| crystal | system | method | remark | result |
|---|---|---|---|---|
| hydroxylated m-HfO2(001) slab with 7.6 bridge-bonded OH per nm² of surface | F atom (bonded to Hf of the surface) of reacted F2 (split into 2 × F (on Hf)), coverage 0.95 per nm² | r²SCAN ΔSCF on r²SCAN+rVV10 geometries | its lab check passed, but had no case like this; other products may be lower | F 1s core ionization energy (relative to the vacuum level of the surface with no adsorbate, calibrated using one experimental peak) 688.57 eV |
| α-cristobalite SiO2(101) surface with 4.9 single silanol groups/nm² | reaction O-SiH2I* + OH → O-SiHI* + H2O (hydrogen abstraction by a radical; following O-H* + SiH2I2 → O-SiH2I* + HI; the grafted Si is bonded to one O of the surface), 1.63 nm² cell | HSE06-D3(BJ)//r²SCAN+rVV10 with a ωB97M-V cluster correction | not checked against measurements | energy of reaction ΔE_r (reactants and products both separated) -1.23 eV; net energy change for adsorption plus surface reaction, starting from separated reactants and excluding product desorption -1.73 eV; E_des of the gas-phase product 0.50 eV |